DFT results

At the r2SCAN with half a core hole level, an O atom (neighbours Zn at 1.91 Å (which has 4 O), In at 2.14 Å (6 O), In at 2.18 Å (5 O), In at 2.25 Å (6 O)) in amorphous 2:2:1 indium-gallium-zinc oxide (pristine structure from quench run 1, 1 eV line broadening, absolute energy scale set by the measured peak of ZnO) (remark: not checked against measurements; a learned potential made the glass) shows a σ_peak (O K-edge absorption, 1st of 3 peaks) of 0.82 Mb, an O K-edge XAS peak cross-section (peak 2 of 3) of 1.15 Mb and an O K-edge XAS peak height (absolute cross section, 3rd of 3 peaks) of 0.47 Mb.
At the LAK with a full core hole on r2SCAN geometries level, an O atom (neighbours Zn at 2.03 Å (which has 4 O), In at 2.14 Å (5 O), In at 2.16 Å (5 O), In at 2.20 Å (6 O)) in amorphous InGaZnO4 (cooled at 3 K/ps) (defect-free, quenched sample 2, 1 eV broadening, energy scale calibrated to ZnO's measured peak) (remark: not checked against measurements; a learned potential made the glass) shows a σ_peak (O K-edge absorption, 1st of 3 peaks) of 1.02 Mb, an O K-edge XAS peak cross-section (peak 2 of 3) of 0.74 Mb and an O K-edge XAS peak height (absolute cross section, 3rd of 3 peaks) of 0.36 Mb.
At the r2SCAN with half a core hole level, an O atom (of a hydroxyl; neighbours In at 2.17 Å (which has 5 O), Zn at 2.26 Å (6 O), In at 2.27 Å (5 O); H at 0.971 Å; 0.97 Å from the defect) at interstitial H (charge +1; as a hydroxyl; nearest metals In at 2.5 Å, In at 2.6 Å, Zn at 2.7 Å, In at 2.8 Å and Zn at 2.8 Å) in amorphous 1:1:2 indium-gallium-zinc oxide (broadening of 1 eV, energy axis shifted so the ZnO peak matches experiment) (remark: not checked against measurements; a learned potential made the glass) shows a σ_peak (O K-edge absorption, 1st of 2 peaks) of 0.92 Mb and an O K-edge XAS peak cross-section (peak 2 of 2) of 1.20 Mb.
According to r2SCAN with a full core hole, an O atom (neighbours Zn at 1.86 Å (which has 4 O), Zn at 1.90 Å (4 O), Zn at 1.92 Å (4 O)) in amorphous 1:3:6 indium-gallium-zinc oxide (pristine structure from quench run 1, 1 eV line broadening, absolute energy scale set by the measured peak of ZnO) (remark: not checked against measurements; a learned potential made the glass) has a σ_peak (O K-edge absorption, 1st of 3 peaks) of 0.88 Mb, an O K-edge XAS peak cross-section (peak 2 of 3) of 0.84 Mb and an O K-edge XAS peak height (absolute cross section, 3rd of 3 peaks) of 0.48 Mb.
At the LAK with a full core hole on r2SCAN geometries level, an O atom (neighbours Zn at 1.92 Å (which has 4 O), Zn at 1.99 Å (4 O), Zn at 2.13 Å (5 O), In at 2.18 Å (6 O)) in amorphous 5:1:6 indium-gallium-zinc oxide (pristine structure from quench run 2, 1 eV line broadening, absolute energy scale set by the measured peak of ZnO) (remark: not checked against measurements; a learned potential made the glass) shows a σ_peak (O K-edge absorption, 1st of 3 peaks) of 1.36 Mb, an O K-edge XAS peak cross-section (peak 2 of 3) of 0.69 Mb and an O K-edge XAS peak height (absolute cross section, 3rd of 3 peaks) of 0.58 Mb.
At the r2SCAN with half a core hole level, an O atom (neighbours Zn at 2.05 Å (which has 4 O), In at 2.15 Å (6 O), In at 2.21 Å (5 O), In at 2.27 Å (6 O); 2.4 Å from the defect) at an O vacancy (charge +2; the missing O was bonded to 4 In; nearest metals In at 2.2 Å, In at 2.4 Å, In at 2.4 Å, In at 2.4 Å and Zn at 3.6 Å) in amorphous 5:1:3 indium-gallium-zinc oxide (broadening of 1 eV, energy axis shifted so the ZnO peak matches experiment) (remark: not checked against measurements; a learned potential made the glass) shows a σ_peak (O K-edge absorption, 1st of 4 peaks) of 1.12 Mb, an O K-edge XAS peak cross-section (peak 2 of 4) of 1.07 Mb, an O K-edge XAS peak height (absolute cross section, 3rd of 4 peaks) of 0.86 Mb and a σ_abs at the 4th of 4 O K-edge maxima of 0.38 Mb.
According to r2SCAN with half a core hole, an O atom (neighbours Ga at 1.92 Å (which has 5 O), In at 2.02 Å (5 O), In at 2.03 Å (6 O); 3.75 Å from the defect) at an O vacancy (charge 0; the missing O was bonded to 2 In, 1 Ga and 1 Zn; nearest metals Zn at 1.4 Å, In at 2.3 Å, In at 2.4 Å, Ga at 2.4 Å and Zn at 3.5 Å) in amorphous 2:1:1 indium-gallium-zinc oxide (broadening of 1 eV, energy axis shifted so the ZnO peak matches experiment) (remark: not checked against measurements; a learned potential made the glass; it may ionize in a larger cell) has a σ_peak (O K-edge absorption, 1st of 4 peaks) of 0.91 Mb, an O K-edge XAS peak cross-section (peak 2 of 4) of 0.98 Mb, an O K-edge XAS peak height (absolute cross section, 3rd of 4 peaks) of 0.55 Mb and a σ_abs at the 4th of 4 O K-edge maxima of 0.49 Mb.
At the r2SCAN with half a core hole level, an O atom (neighbours Ga at 1.83 Å (which has 4 O), Ga at 1.86 Å (5 O), In at 2.13 Å (5 O)) in amorphous 1:2:1 indium-gallium-zinc oxide (pristine structure from quench run 3, 1 eV line broadening, absolute energy scale set by the measured peak of ZnO) (remark: not checked against measurements; a learned potential made the glass) shows a σ_peak (O K-edge absorption, 1st of 2 peaks) of 1.09 Mb and an O K-edge XAS peak cross-section (peak 2 of 2) of 1.21 Mb.
At the r2SCAN with a full core hole level, the mean spectrum of 8 random O atoms in amorphous 1:3:2 indium-gallium-zinc oxide (pristine structure from quench run 2, 1 eV line broadening, absolute energy scale set by the measured peak of ZnO) (remark: not checked against measurements; a learned potential made the glass) shows a peak photoabsorption cross section in the single-peaked O K-edge spectrum of 1.06 Mb.
According to r2SCAN with half a core hole, an O atom (neighbours Ga at 1.84 Å (which has 4 O), Ga at 1.90 Å (5 O), Ga at 1.91 Å (3 O); 3.06 Å from the defect) at an O vacancy (charge 0; the missing O was bonded to 3 Ga; nearest metals Ga at 1.5 Å, Ga at 1.7 Å, Ga at 2.2 Å, Ga at 3.3 Å and Ga at 3.5 Å) in glassy Ga₂O₃ (broadening of 1 eV, energy axis shifted so the ZnO peak matches experiment) (remark: not checked against measurements; a learned potential made the glass) has a σ_peak (O K-edge absorption, 1st of 2 peaks) of 1.24 Mb and an O K-edge XAS peak cross-section (peak 2 of 2) of 0.70 Mb.
According to r2SCAN with half a core hole, an O atom (neighbours Ga at 1.87 Å (which has 5 O), In at 2.09 Å (6 O), In at 2.19 Å (5 O)) in amorphous 10:1:1 indium-gallium-zinc oxide (pristine structure from quench run 3, 1 eV line broadening, absolute energy scale set by the measured peak of ZnO) (remark: not checked against measurements; a learned potential made the glass) has a σ_peak (O K-edge absorption, 1st of 3 peaks) of 0.83 Mb, an O K-edge XAS peak cross-section (peak 2 of 3) of 0.98 Mb and an O K-edge XAS peak height (absolute cross section, 3rd of 3 peaks) of 0.79 Mb.
According to LAK with a full core hole on r2SCAN geometries, an O atom (neighbours Zn at 1.96 Å (which has 4 O), Zn at 2.01 Å (4 O), Zn at 2.03 Å (4 O), Zn at 2.05 Å (4 O)) in amorphous 3:1:1 indium-gallium-zinc oxide (pristine structure from quench run 4, 1 eV line broadening, absolute energy scale set by the measured peak of ZnO) (remark: not checked against measurements; a learned potential made the glass) has a σ_peak (O K-edge absorption, 1st of 2 peaks) of 1.48 Mb and an O K-edge XAS peak cross-section (peak 2 of 2) of 0.42 Mb.
According to r2SCAN with a full core hole, an O atom (neighbours In at 2.12 Å (which has 5 O), In at 2.14 Å (5 O), In at 2.16 Å (6 O), In at 2.34 Å (7 O)) in a-InGaO (In:Ga = 3:1) (pristine structure from quench run 1, 1 eV line broadening, absolute energy scale set by the measured peak of ZnO) (remark: not checked against measurements; a learned potential made the glass) has a σ_peak (O K-edge absorption, 1st of 3 peaks) of 0.92 Mb, an O K-edge XAS peak cross-section (peak 2 of 3) of 0.80 Mb and an O K-edge XAS peak height (absolute cross section, 3rd of 3 peaks) of 0.83 Mb.
At the r2SCAN with a full core hole level, an O atom (neighbours Ga at 2.02 Å (which has 5 O), In at 2.17 Å (5 O), In at 2.19 Å (6 O), Ga at 2.27 Å (4 O); 2.37 Å from the defect) at an O vacancy (charge 0; the missing O was bonded to 3 In and 1 Ga; nearest metals Ga at 1.8 Å, In at 1.8 Å, In at 2.2 Å, In at 2.5 Å and Ga at 3.3 Å) in a-InGaO (In:Ga = 1:1) (broadening of 1 eV, energy axis shifted so the ZnO peak matches experiment) (remark: not checked against measurements; a learned potential made the glass) shows a σ_peak (O K-edge absorption, 1st of 2 peaks) of 0.92 Mb and an O K-edge XAS peak cross-section (peak 2 of 2) of 0.71 Mb.
At the r2SCAN with a full core hole level, an O atom (neighbours Ga at 1.88 Å (which has 4 O), Zn at 1.94 Å (4 O), Ga at 2.07 Å (5 O)) in amorphous 3:1:2 indium-gallium-zinc oxide (pristine structure from quench run 4, 1 eV line broadening, absolute energy scale set by the measured peak of ZnO) (remark: not checked against measurements; a learned potential made the glass) shows a σ_peak (O K-edge absorption, 1st of 4 peaks) of 1.22 Mb, an O K-edge XAS peak cross-section (peak 2 of 4) of 0.74 Mb, an O K-edge XAS peak height (absolute cross section, 3rd of 4 peaks) of 0.41 Mb and a σ_abs at the 4th of 4 O K-edge maxima of 0.46 Mb.
According to r2SCAN with half a core hole, an O atom (neighbours In at 2.04 Å (which has 5 O), In at 2.05 Å (5 O), In at 2.14 Å (5 O)) in glassy In₂O₃ (pristine structure from quench run 2, 1 eV line broadening, absolute energy scale set by the measured peak of ZnO) (remark: not checked against measurements; a learned potential made the glass) has a σ_peak (O K-edge absorption, 1st of 3 peaks) of 1.09 Mb, an O K-edge XAS peak cross-section (peak 2 of 3) of 0.96 Mb and an O K-edge XAS peak height (absolute cross section, 3rd of 3 peaks) of 0.71 Mb.
At the r2SCAN with half a core hole level, an O atom (neighbours Ga at 1.83 Å (which has 4 O), Zn at 1.92 Å (4 O), Zn at 1.98 Å (4 O)) in amorphous In-Ga-Zn oxide (In:Ga:Zn = 1:1:4) (defect-free, quenched sample 2, 1 eV broadening, energy scale calibrated to ZnO's measured peak) (remark: not checked against measurements; a learned potential made the glass) shows a σ_peak (O K-edge absorption, 1st of 2 peaks) of 1.20 Mb and an O K-edge XAS peak cross-section (peak 2 of 2) of 1.11 Mb.
According to r2SCAN with half a core hole, an O atom (of a hydroxyl; neighbours Zn at 1.97 Å (which has 4 O), Zn at 2.06 Å (4 O), Zn at 2.46 Å (5 O); H at 1.024 Å; 1.02 Å from the defect) at interstitial H (charge +1; as a hydroxyl; nearest metals Zn at 2.2 Å, Zn at 2.3 Å, In at 2.4 Å, Zn at 2.8 Å and In at 2.9 Å) in a-InZnO (In:Zn = 1:1) (broadening of 1 eV, energy axis shifted so the ZnO peak matches experiment) (remark: not checked against measurements; a learned potential made the glass) has a σ_peak (O K-edge absorption, 1st of 2 peaks) of 0.91 Mb and an O K-edge XAS peak cross-section (peak 2 of 2) of 1.51 Mb.
According to r2SCAN with a full core hole, an O atom (neighbours Zn at 1.95 Å (which has 4 O), Zn at 2.12 Å (4 O), In at 2.13 Å (5 O), In at 2.15 Å (5 O)) in amorphous In-Zn oxide (In:Zn = 1:3) (defect-free, quenched sample 3, 1 eV broadening, energy scale calibrated to ZnO's measured peak) (remark: not checked against measurements; a learned potential made the glass) has a σ_peak (O K-edge absorption, 1st of 3 peaks) of 0.78 Mb, an O K-edge XAS peak cross-section (peak 2 of 3) of 0.92 Mb and an O K-edge XAS peak height (absolute cross section, 3rd of 3 peaks) of 0.98 Mb.